Simulation summary

According to DFT-r2SCAN, ZnCu2O4 (Fd-3m, #227) has a volume of 10.1 Å³/atom.
At the SCAN level, W2AlO6 (P42/mnm, #136) shows a volume of 10.2 Å³/atom.
At the r2SCAN+rVV10 level, a SnHg2Se4(101) slab (I-4, #82) (remark: may be polar) shows a surface energy of 0.48 J/m2.
At the DFT-r2SCAN level, Heusler GaHfNi2 shows a density of 11.11 g/cm³, an energy above competing phases of 56 meV/atom, a cohesive energy of 5.18 eV/atom and a states at Fermi level of 0.68 per eV per atom.
According to DFT-r2SCAN, Al5Pd4Sc15 (R3m, #160) has a shear modulus of 37 GPa and a Young's modulus of 96 GPa.
At the DFT-r2SCAN level, ordered W1.5Mo1.5Ga (P4mm, #99) shows a net moment of 0.00 μB/atom.
According to DFT-r2SCAN, GaRbS2 (C2/c, #15) has a shear modulus of 17 GPa and a Young's modulus of 44 GPa.
According to r2SCAN+U+rVV10, CrNi4LiO6 (C2/m, #12) has an energy of formation of -1.61 eV/atom.
According to DFT-r2SCAN, Zn12Sr (Fm-3c, #226) has a volume of 16.3 Å³/atom.
At the DFT-r2SCAN level, a CaGeSiO5(100) slab (C2/c, #15) shows a surface energy of 0.66 J/m2.
According to DFT-HSE06, MgBi2O4 (P21/c, #14) has a calculated band gap of 3.62 eV.
According to DFT-r2SCAN, CaY4N4 (P2/m) has a bulk modulus of 114 GPa.